diamond (C), nearest-neighbor V_C–O_C pair, net spin 3 μB at charge -1 and 2 μB at charge -2 / HISS (remark: the spin is unsure; a lower electronic state was found; such values missed their lab check) / vertical luminescence energy for conduction-band electron capture, initial defect charge -1 0.28 eV / E_abs for electron photoemission to the conduction band from q = -2 (vertical) 0.88 eV / vertical emission energy for radiative capture of a hole by the defect in charge state -2 5.14 eV / Franck-Condon photoionization energy for hole release from charge -1 5.74 eV